Computed values

tetragonal RbPdPS4 in #140 | r²SCAN+rVV10 | volume 28.7 Å³ per atom